[HSE06 hybrid DFT] 4H-carborundum (No. 186), B_C-P_Si complex, 4H polytype, charge +1, spin 1/2, on the quasi-cubic site of C and the quasi-cubic site of Si, about C1 symmetry, nucleus: P with 3 C at 1.82 Å and 1 B at 1.87 Å, part of the defect, 1.87 Å from the atom with the most spin (remark: the isotropic part lacks core polarization): principal ³¹P hyperfine value (smallest in size) = -41.4 MHz, principal ³¹P hyperfine value (middle in size) = -43.4 MHz, principal ³¹P hyperfine value (largest in size) = -46.4 MHz